First-principles data

formula & space group & theory & result \\
\hline
CaBi2O4 & C2/c & HSE06 & computed band gap 3.67 eV \\
HfAuZn11 & C2/m & r2SCAN & imaginary part of the interband dielectric function at 3 eV 25; imaginary part of the interband dielectric function at 5 eV 5.3 \\
Ca2Cu2Sn3 & C2/m & r2SCAN & shortest Cu–Sn bond length 2.64 Å; shortest Ca–Cu bond length 3.08 Å \\
C20H18S2 & Cmc21 & r2SCAN+rVV10 & m_e* 3.80 mₑ \\
Lu2Co7 & R-3m & r2SCAN & volume 13.8 Å3/atom \\
RaBi2F12 & P1 & r2SCAN shifted to the HSE06 gap & refractive index n (λ → ∞) 1.55; ion-clamped dielectric constant 2.40; optical constant n at 589 nm 1.57; zero-frequency electronic birefringence Δn(0) 0.024; birefringence at 589 nm 0.026; Abbe value 39 \\
Mg3PdGa12 & P4/mmm & r2SCAN & volume-normalized absorption cross section of a small nanosphere in water (400–700 nm) 5.2 μm²/μm³; volume-normalized absorption cross section of a small nanosphere in water (700–1350 nm) 1.1 μm²/μm³ \\
Cs2RbVOF5 & I4mm & r2SCAN+U & m_e* in the ab plane 9.2 mₑ; electron effective mass m_e* along the c direction 9.6 mₑ \\
Sc4FePd3 & P4/mmm & r2SCAN & volume 17.5 Å3/atom \\
Mg6PdAu2 & P-3m1 & r2SCAN & Pd 4d electron count per atom (filled states) 9.7; occupied Pd 4d band centre relative to E_F -3.04 eV; Au 5d electron count per atom (filled states) 9.8; occupied Au 5d band centre relative to E_F -5.21 eV \\
KLiBeF4 & P6_3 & r2SCAN & elastic stiffness constant C11 56.8 GPa; elastic stiffness constant C12 28.6 GPa; elastic stiffness constant C13 23.1 GPa; elastic stiffness constant C33 82.2 GPa; elastic stiffness constant C44 20.2 GPa \\
KFeRhS3 & P2_1/m & r2SCAN & mean Bader basin volume V_Bader of K 21.0 Å³; mean Bader basin volume V_Bader of Fe 11.3 Å³; mean Bader basin volume V_Bader of Rh 14.3 Å³; mean Bader basin volume V_Bader of S 25.4 Å³ \\
SrIrIn3 & P21/m & r2SCAN & Sr 4d partial density of states at the Fermi level per eV per Sr atom 0.41; Ir 5d partial density of states at the Fermi level per eV per Ir atom 0.46; In 5s partial density of states at the Fermi level per eV per In atom 0.053; In 5p partial density of states at the Fermi level per eV per In atom 0.34 \\
La2W3O12 & C2/c & r2SCAN shifted to the HSE06 gap & lowest photon energy with direct absorption coefficient α_dir ≥ 1 μm⁻¹ 5.53 eV; computed energy difference ΔE (absorption onset minus band gap) 0.18 eV; lowest photon energy with direct absorption coefficient α_dir ≥ 10 μm⁻¹ 5.64 eV; α at 589 nm (direct transitions only) 0.00 per μm; ideal solar cell efficiency η (thickness L = 0.5 μm, direct absorption) 0.0 % \\
TlPdScCl6 & P312 & r2SCAN+rVV10 & electron density-of-states effective mass 9.1 mₑ; effective density of states at the conduction band edge at room temperature 6.9e+20 cm^-3; energy of the next same-spin conduction band above the lowest conduction band 0.01 eV; hole eff. mass 3.6 mₑ; m_h* (DOS) 4.6 mₑ; hole effective density of states (Nv) at room temperature 2.5e+20 cm^-3 \\
Mg4Sb2O9 & P-1 & r2SCAN & hole effective mass at 9° from the b axis 7.4 mₑ; hole band mass in a direction inclined at 9° to [100] 14 mₑ; valence-band hole effective mass at an angle of 4° to the reciprocal axis c* 45 mₑ \\
Ag(AsF6)2 & P-1 & r2SCAN+rVV10 & shear modulus of elasticity 10.7 GPa; Young modulus 27.8 GPa; Poisson's ratio ν 0.30; theoretical density 4.26 g/cm3; bulk modulus (K) 22.9 GPa; universal anisotropy index A^U 1.5 \\
Ba2NiZnN & P4/mmm & r2SCAN & volume 24.1 Å3/atom \\
K4Na2Si6O15 & C2/c & r2SCAN & average Bader charge of K 0.87 e; average Bader charge of Na 0.89 e; average Bader charge of Si 3.32 e; average Bader charge of O -1.68 e \\
Fe6NiRh & Cmmm & r2SCAN & magnetization M 2.38 Bohr magnetons per atom \\
RbU2O6 & Imma & r2SCAN+U & magnetization M 0.00 Bohr magnetons per atom \\
Er5Ni3Al3Ge4 & Pmmn & r2SCAN & Er 5d electron count per atom (filled states) 2.2; occupied Er 5d band centre relative to E_F -2.80 eV; Ni 3d electron count per atom (filled states) 8.9; occupied Ni 3d band centre relative to E_F -2.17 eV; Al 3p electron count per atom (filled states) 2.2; occupied Al 3p band centre relative to E_F -3.56 eV \\
CaAlOsO6 & P-31c & HSE06 & computed smallest direct gap 1.22 eV \\
K3AuH4 & Pmmn & r2SCAN & ΔE_hull 29 meV/atom; cohesive energy per atom 2.18 eV per atom; theoretical density 3.58 g/cm3; formation energy with SOC -0.277 eV per atom \\
Li5Tl2 & R-3m & r2SCAN & Tl 6s electron count per atom (filled states) 1.5; occupied Tl 6s band centre relative to E_F -6.59 eV; Tl 6p electron count per atom (filled states) 2.9; occupied Tl 6p band centre relative to E_F -1.38 eV \\
AgNbBr6 & R-3 & HSE06 & computed smallest direct gap 1.88 eV; computed band gap including spin-orbit coupling 1.82 eV \\
CaNiSi & P4/nmm & r2SCAN & volume 18.4 Å3/atom \\
Pb3Sn2GeTe6 & C2/m & r2SCAN+rVV10 & mean Bader basin volume V_Bader of Pb 27.7 Å³; mean Bader basin volume V_Bader of Sn 25.3 Å³; mean Bader basin volume V_Bader of Ge 21.4 Å³; mean Bader basin volume V_Bader of Te 38.2 Å³ \\
RbAuBr2Cl & I4/mmm & r2SCAN+rVV10 shifted to the HSE06 gap & n_o(589 nm) 1.01; refractive index along the c axis at 589 nm 2.18 \\
ordered W0.375Mo0.625 & Im-3m & r2SCAN & optical dielectric constant (real part, 633 nm) 3.5; imaginary relative permittivity (2nk) at 633 nm 26 \\
LaMg4Sn2 & P4_2/mnm & r2SCAN & imaginary part of the interband dielectric function at 0.5 eV 39; imaginary part of the interband dielectric function at 0.75 eV 40; imaginary part of the interband dielectric function at 1 eV 36; imaginary part of the interband dielectric function at 1.25 eV 27; imaginary part of the interband dielectric function at 1.5 eV 22; imaginary part of the interband dielectric function at 2 eV 22 \\
Sr3InRhO6 & R-3c & r2SCAN & ΔE_hull 0.0 meV/atom; cohesive energy per atom 5.13 eV per atom; theoretical density 6.26 g/cm3 \\